Computed values

compound  case  functional  remark  length of the O–H bond [Å]  O–P bond length to the adsorbate [Å]  H-bond distance between its own H and the accepting O atom [Å]  H-to-acceptor distance in the hydrogen bond received from oxygen [Å]
α-cristobalite SiO2(101) surface with 4.9 single silanol groups per nm²  surface O atom (bonded to H, and to P of the adsorbate; accepting an H bond from O, donating an H bond to O; 1.4 Å above the adsorbate-free surface's top heavy atom) beside reacted PF5 (split into F4HOP (with OH from the slab, with no bond to the surface) and F (on Si)), θ = 0.61 nm⁻²  r2SCAN+rVV10  other products may be lower  0.99  1.57  1.69  1.98